DFT results

| crystal | symmetry | theory | result |
|---|---|---|---|
| C₃H₈NNaO₆S | #14 | r²SCAN+rVV10 | mean Bader basin volume (Na) 8.3 Å³; mean Bader basin volume (C) 6.8 Å³; mean Bader basin volume (O) 17.5 Å³; mean Bader basin volume (N) 12.7 Å³; mean Bader basin volume (H) 3.5 Å³; mean Bader basin volume (S) 5.0 Å³ |
| SrSn₂Se₄ | #23 | r²SCAN+rVV10 | mean Bader basin volume (Sr) 19.8 Å³; mean Bader basin volume (Sn) 22.0 Å³; mean Bader basin volume (Se) 35.0 Å³ |
| DyRuSi | #62 | DFT (r2SCAN) | mean Bader basin volume (Dy) 15.8 Å³; mean Bader basin volume (Ru) 20.8 Å³; mean Bader basin volume (Si) 16.6 Å³ |
| Mn4AuS8 | F-43m | DFT (r2SCAN) | mean Bader basin volume (Au) 23.3 Å³; mean Bader basin volume (Mn) 9.5 Å³; mean Bader basin volume (S) 23.1 Å³ |